Calculated properties

* trigonal BaCoV2O8 (P-3): r2SCAN+U magnetisation 0.072 T
* NbMo2O6 (P42nm): r2SCAN+U shifted to the HSE06 gap calculated onset above band gap 0.27 eV, onset of direct absorption at 10 per μm 1.48 eV, efficiency of an ideal solar cell 0.5 μm thick by direct absorption 23.6 %
* orthorhombic KPdPaTe3 (Cmcm): r2SCAN+rVV10 hole mass (along a) 0.55 m_e, hole mass (along c) 2.5 m_e
* orthorhombic CaMn2O4 (Cmcm): r2SCAN+U shifted to the HSE06 gap refractive index at 589 nm (along a) 1.09, refractive index at 589 nm (along b) 2.49, refractive index at 589 nm (along c) 2.44; vs measured: CaMn2O4 (marokite, Pbcm): refractive index 2.1 (single crystal, at 589 nm, least principal value, approximate value), refractive index 2.42 (single crystal, at 589 nm, middle principal value, approximate value)
* NiIn2SnTe (P4/mmm): r2SCAN+rVV10 states at Fermi level with spin-orbit coupling 0.22 per eV per atom
* monoclinic Cd2Ge2AsP3 (C2): r²SCAN electron density of states mass 0.084 m_e, effective density of conduction states at 300 K 6.2e+17 per cm³, distance to the next conduction band 0.57 eV, hole mass 0.30 m_e, hole density of states mass 0.33 m_e, effective density of valence states at 300 K 4.8e+18 per cm³
* In5Sb (Cmmm): r²SCAN mean Bader basin volume (In) 26.6 Å³, mean Bader basin volume (Sb) 30.9 Å³
* triclinic Ni3Mn2Nb(PO4)6 (P1): r2SCAN+U bulk modulus 108 GPa
* orthorhombic BaAu2GeS4 (I222): r2SCAN+rVV10 volume 24.6 Å³/atom
* monoclinic Na2CuMnO4 (P2/m): r2SCAN+U shifted to the HSE06 gap refractive index at long wavelengths 2.16, electronic permittivity 4.66, refractive index at 589 nm 2.54, birefringence at long wavelengths 0.660, birefringence at 589 nm 0.739, onset of direct absorption at 1 per μm 2.01 eV
* triclinic C14H11F2N3S (P-1): r2SCAN+SOC valence spin splitting 0.00 meV, valence spin splitting coefficient α 0.00 eV Å, conduction spin splitting 0.00 meV, conduction spin splitting coefficient α 0.00 eV Å
* monoclinic NbMn2Pd8 (C2/m): r²SCAN plasma frequency 2.12 eV, rms Fermi velocity 2.27 ×10⁵ m/s, resistivity times mean free path 29.0 ×10⁻¹⁶ Ω m², lowest plasma frequency 1.97 eV, highest plasma frequency 2.30 eV, resistivity times mean free path along best axis 24.2 ×10⁻¹⁶ Ω m²